Simulation summary

IrAl [No. 221], W diffusing by the vacancy mechanism, on the Al sublattice, in a pair with one Al vacancy | RPBE on r2SCAN geometries (remark: not checked against measurements; may not be converged with the cell's size) | vacancy–solute binding energy, positive for attraction: 0.40 eV
the product complex of the gas-phase ligand exchange Rh(EtCp)(cod) + AlH3 → RhH(cod) + AlH2(EtCp), singlet; cod: 1,5-cyclooctadiene | PW6B95-D3(BJ)//ωB97X-D3(BJ) (remark: not checked against measurements) | enthalpy change from the free reactants at 298 K: -97.3 kJ/mol
amorphous Ga-Zn-O with Ga:Zn = 1:2, O atom (bonded to 1 Ga and 3 Zn; 2.88 Å from the defect) at an O vacancy holding one H (charge +1; as H on metal; the missing O was bonded to 2 Ga and 1 Zn; nearest metals Zn at 1.9 Å, Ga at 2.0 Å, Ga at 2.4 Å, Zn at 3.2 Å and Ga at 3.3 Å) | HSE06 on r2SCAN geometries (remark: such values missed their lab check; a learned potential made the glass) | ¹⁷O NMR quadrupolar coupling parameter C_Q: -2.77 MHz
CH3* → CH2* + H* on Co/Si-terminated CoSi2(110) | rev-vdW-DF2 (remark: this method missed its lab check) | barrier height from the adsorbed reactant to the transition state: 0.61 eV
amorphous multicomponent oxide with In, Ga and Zn cations in a mole ratio of 2:1:2, O atom (bonded to 2 Ga and 1 Zn; 2.52 Å from the defect) at an O vacancy (charge +2; the missing O was bonded to 2 In and 1 Zn; nearest metals In at 2.2 Å, In at 2.3 Å, Zn at 2.5 Å, Zn at 2.9 Å and Ga at 3.5 Å) | HSE06 on r2SCAN geometries (remark: such values missed their lab check; a learned potential made the glass) | ¹⁷O NMR quadrupolar coupling parameter C_Q: 5.48 MHz
wurtzite AlN [P63mc], Y on Al's site next to Zr on Al's site, charge -1, spin 1, about Cs symmetry, nucleus: Al with 4 N at 1.86 to 1.89 Å, 2.91 Å from the atom with the most spin, mean of 2 alike | r2SCAN on HSE06 geometries (remark: sensitive to the k-mesh; the sign means little, as η is near 1) | ²⁷Al quadrupolar coupling constant: -3.21 MHz
bare GaAs(110), reaction Ti(NMe2)4 → Ti(NMe2)3* + NMe2* (dissociative adsorption), 1.35 nm² cell | rev-vdW-DF2//r2SCAN+rVV10 (remark: not checked against measurements) | adsorption energy of the reactant before it reacts (negative values mean binding): -1.06 eV | reaction energy ΔE, separated reactants → product: -0.88 eV
hafnium zirconate [No. 7], C–La defect pair (C(O)–La(Hf)), polar orthorhombic phase, Hf and Zr in alternate (001) planes, charge +1, on the O site with 2 Hf at 2.12 to 2.24 Å and 2 Zr at 2.15 to 2.26 Å, atom: C with 2 O at 1.49 to 1.50 Å, 2 Zr at 2.16 to 2.36 Å, 1 Hf at 2.48 Å and 1 La at 2.77 Å, part of the defect | DFT-r2SCAN | QTAIM atomic charge of C in the ground state: -0.10 e
amorphous Ga-Zn-O with Ga:Zn = 1:1, Zn atom (bonded to 4 O; 3.90 Å from the defect) at an O vacancy holding one H (charge +1; as H on metal; the missing O was bonded to 2 Ga and 1 Zn; nearest metals Ga at 1.5 Å, Ga at 2.1 Å, Zn at 2.3 Å, Ga at 3.3 Å and Ga at 3.4 Å) | HSE06 on r2SCAN geometries (remark: such values missed their lab check; a learned potential made the glass) | QCC C_Q for Zn-67: -23.2 MHz
the aqueous cleavage of the Ge-N bond of GeF3-NH2 (a cluster model of the oxidised surface of a nitride of Ge) by H2O2 (keeping its O-O bond), 3 further explicit waters, etchant at 1 mol/L, associative path | LC-ωPBE-D3(BJ)/SMD//B3LYP-D4 (remark: this method missed its lab check; no saddle was found, so a constrained structure stands in for it) | Gibbs free energy of the first transition state (Ge-O bond formation) relative to the separated reactants at 25 °C: 34.1 kJ/mol
F/Si(100)-(2×1) (1 ML, one F per dimer atom), N atom (in C9H17HfN2; bonded to 2 C and Hf; one of 2 alike) of reacted HfCp(NMe2)3 (split into C9H17FHfN2 (with F from the slab, with no bond to the surface) and C2H6N (on Si)), at a coverage of 0.85/nm² | PBEsol ΔSCF on r2SCAN+rVV10 geometries (remark: not checked against measurements; other products may be lower) | nitrogen 1s core-electron binding-energy shift relative to N bonded to 2 C and Hf in gaseous HfCp(NMe2)3, averaged over 3 such atoms: 0.52 eV
InGaZnO4 in a low-density amorphous state at 5.53 g/cm³, O atom (neighbours Ga at 1.86 Å (which has 4 O), In at 2.10 Å (4 O), In at 2.14 Å (5 O)), sample 6, generated by quenching, no defect introduced, smeared by 1 eV, energy axis anchored to the peak position measured for ZnO | r2SCAN with half a core hole (remark: such values missed their lab check; a learned potential made the glass) | X-ray absorption onset E_onset at the O K edge (0.25 Mb criterion): 531.64 eV | intensity-weighted mean energy of the O K-edge absorption (528–548 eV): 538.45 eV | energy of the sole O K-edge XANES peak: 535.0 eV
amorphous multicomponent oxide with In, Ga and Zn cations in a mole ratio of 1:2:1, H atom (of a hydroxyl; nearest O at 0.974 and 1.70 Å; its O has Zn at 1.98 Å (which has 4 O), Zn at 2.07 Å (4 O)) at interstitial H (charge -1; as a hydroxyl; nearest metals Zn at 2.5 Å, Zn at 2.5 Å, Ga at 2.6 Å, Ga at 2.6 Å and Ga at 2.9 Å) | LAK on r2SCAN geometries (remark: such values missed their lab check, which had only other elements; a learned potential made the glass; metals trap two of the electrons, and in HSE06 such forms are almost never as stable as charge +1; includes a lasting rearrangement of the glass) | C_Q (e²qQ/h) of ²H: 0.255 MHz | EFG asymmetry parameter η: 0.04
diffusion of the interstitial O in bulk θ-CuAl2 | RPBE+D4 (remark: the same calculation in r2SCAN missed its lab check) | migration energy: 1.31 eV
the gas-phase insertion BBr3 + SiF2 → BBr2SiBrF2 | CCSD(T)//ωB97X-D3(BJ) (remark: the same calculation in ωB97M-V missed its lab check on activation energies; its basis overbinds saddles with such heavy atoms, so the barrier is probably too low) | ΔH‡(298 K) relative to separated reactants on the singlet surface: 12.2 kJ/mol
InGaZnO4 (R3m) with B on 11.1% of the Ga sites (1.4×10²¹ cm⁻³), crystal with Ga and Zn in separate layers, periodic array of neutral dopants, at the undoped r2SCAN lattice, site symmetry m | DFT-r2SCAN (remark: not checked against measurements; the cell's shape limits the site symmetry; another form is close in energy, and other methods may prefer it) | average B nearest-neighbor distance: 1.876 Å | min. NN distance of B: 1.486 Å | maximum nearest-neighbour distance of B: 3.242 Å | magnitude of the B off-centring from the lattice site: 0.43 Å | average first-nearest-neighbor (1NN) distance at the host site prior to substitution: 1.932 Å
Pca2_1 ZrO2 (101) slab in vacuum (8 cation layers), polar axis [001], adsorbed species: OH⁻ (positive face) and H⁺ (negative face), 1 each per 37 Å² | HSE06 on r2SCAN+rVV10 geometries (remark: not checked against measurements; the bare film is only metastable; sensitive to the arrangement of H) | ionisation energy change ΔIE from the bare film (bulk band-edge reference, two-face average): -0.61 eV
magnesium monoxide, Pd on the Mg site (Pd(Mg)), net spin moment: 1 μB for charge +1, 2 μB for charge 0 | HISS | ΔQ in the one-dimensional configuration coordinate diagram (+1/0): 1.47 amu^½ Å | max. atomic displacement, +1/0: 0.16 Å
initially bare bixbyite Y2O3(111), after replacing 9.3 O per nm² by S, 1.94 nm² cell | HSE06//r2SCAN+rVV10 (remark: a rebuilt layer, which a real surface needn't reach) | E_vac(modified) − E_vac(unmodified), each relative to the potential deep in the slab: 1.58 eV
quartz (silicon(IV) oxide) [No. 154], P–S defect pair (P(Si)–S(O)), lowest-energy structure taken separately for each charge | DFT-HSE06 (remark: not checked against measurements) | transition level (1+/1−) above Ev: 5.58 eV | pressure coefficient of the (+1/-1) charge transition level with respect to the valence band edge: 85 meV/GPa | rate of change with pressure of EC − ET for the (+1/-1) level: 20 meV/GPa
amorphous In2O3, over 5 cells of 105 atoms | r2SCAN on r2SCAN+rVV10 geometries (remark: a learned potential made the glass) | calculated median electronic gap at k = 0 including band tails: 1.17 eV
Ir(C2H4)2(acac) adsorbed on Ir(111) precovered with 6.2 CH3 per nm², 1.61 nm² cell, acac: acetylacetonate | RPBE//rev-vdW-DF2 (remark: the same calculation in rev-vdW-DF2 missed its lab check on clean surfaces) | E_ads (negative if bound): 0.35 eV
uncoated RuAl(110) substrate, ordered monolayer of the phosphonic acid C8H19O3P (R-PO(OH)2 → RPO3H* + ½ H2, R = octyl) | optB88-vdW on rev-vdW-DF2 geometries (remark: not checked against measurements; r2SCAN+rVV10's magnetism here may be an artefact; a small difference, which magnifies errors) | ΔE per added molecule (3.19 → 3.99 molecules/nm², ΔE < 0 favorable): -2.8 eV
amorphous multicomponent oxide with In, Ga and Zn cations in a mole ratio of 2:3:1, O atom (bonded to 1 In, 1 Ga and 1 Zn; 3.67 Å from the defect) at an O vacancy (charge +2; the missing O was bonded to 1 In and 2 Ga; nearest metals In at 1.9 Å, Ga at 2.5 Å, Ga at 2.6 Å, Ga at 3.0 Å and Ga at 3.3 Å) | DFT-r2SCAN (remark: such values missed their lab check; a learned potential made the glass) | ¹⁷O NMR quadrupolar coupling parameter C_Q: 4.96 MHz | EFG asymmetry parameter η: 0.32
β-Si3N4(0001) with 6.0 NH2 and 6.0 NH per nm², after adding 5.3 HCl per nm², one impact of a neutral 25 eV Ar atom, incident along the normal, aimed at a point 0.1 Å from the highest Si atom, on a line that passes 1.22 Å from H 4.1 Å above the top and 0.33 Å from H 3.1 Å above the top, slab at 0 K, depths below the host's highest atom, negative above it | r2SCAN molecular dynamics (remark: one trajectory, not a mean) | distance between the projectile and the closest atom at time 35.6 fs: 2.10 Å | distance between the projectile and the closest atom at time 45.7 fs: 2.16 Å | distance between the projectile and the closest atom at time 82.1 fs: 2.04 Å | distance between the projectile and the closest atom at time 158.3 fs: 2.14 Å | distance between the projectile and the closest atom at time 228.5 fs: 1.76 Å | distance between the projectile and the closest atom at time 271.9 fs: 3.11 Å
step Si2H6* + F* → SiH3SiH2* + HF* on Ru(0001) with a preadsorbed F coverage of 11.8 nm⁻², lateral cell area: 1.02 nm² | harmonic transition-state theory on optB88-vdW//rev-vdW-DF2 (remark: the same calculation in rev-vdW-DF2 missed its lab check on clean surfaces' barriers; an adsorbed state may be short-lived; only an estimate, as no saddle converged) | base-10 logarithm of the per-site reverse rate constant in s⁻¹ at 300 °C and unit coverages: -4.7
amorphous In-Ga-Zn oxide (In:Ga:Zn = 1:3:6), Ga atom (bonded to 4 O; 3.76 Å from the defect) at an O vacancy holding one H (charge -1; as H on metal; the missing O was bonded to 1 Ga and 3 Zn; nearest metals Zn at 1.5 Å, Ga at 1.7 Å, Zn at 2.0 Å, Zn at 2.3 Å and Ga at 3.5 Å) | DFT-r2SCAN (remark: not checked against measurements; a learned potential made the glass; metals trap two of the electrons, and in HSE06 such forms are almost never as stable as charge +1; without the cell's charged background, about 0.2 eV higher per unit of positive charge; with the core hole its sign may differ) | ΔEB(Ga 1s, initial state) with respect to the pristine-film Ga average: 0.06 eV | change in the atom's initial-state Ga 1s binding energy on introducing the defect: -0.21 eV
adsorbate-free CoO(100), ligand transfer O* + SO2Cl2 → O-SO2Cl* + Cl*, which hands Cl to a top Co atom (originally bonded to 5 O), A = 1.42 nm² per surface cell | rev-vdW-DF2//r2SCAN+rVV10 (remark: not checked against measurements; includes a rearrangement of the surface) | ΔE_rxn (separated reactants → product): -2.29 eV
CH3CHC adsorbed on the Al-terminated Ni2Al3(10-11) surface | optB88-vdW//rev-vdW-DF2 (remark: the same calculation in rev-vdW-DF2 missed its lab check) | energy of formation from CH4(g) and H2(g): 2.11 eV
fluorite calcium difluoride, interstitial O diffusion, path: the lowest for long-range travel, charge 0 | DFT-PBEsol (remark: a rival form or path lies close; not checked against measurements) | migration volume ΔVm = ∂Em/∂P: 6.1 Å^3 | dE_m/dε for in-plane biaxial strain, (001) plane (ε > 0 in tension, min. over orientations): -59 meV/% | dE_m/dε for in-plane biaxial strain, (001) plane (ε > 0 in tension, max. over orientations): -25 meV/% | minimum strain derivative of the migration barrier over orientations, uniaxial stress along [110] (tensile strain positive): -30 meV/% | upper limit over orientations of the slope of hopping barrier versus tensile strain, uniaxial loading along [110]: 17 meV/%
the product complex of the gas-phase ligand exchange Sn(CH3)4 + BH3 → SnH(CH3)3 + BH2CH3, singlet | ωB97X-D3(BJ) | distance between the B and C atoms that become bonded in the reaction: 1.61 Å | MBO(B–C) for the bond formed during the reaction: 1.13
Hf [P63/mmc], Au migration by the vacancy mechanism, on Hf's site, paired with a vacancy of Hf | DFT-r2SCAN | m_Au at the TS: 0 μ_B | saddle-point relaxation volume: -11.1 Å^3 | closest Au-Hf contact in the saddle-point configuration: 2.70 Å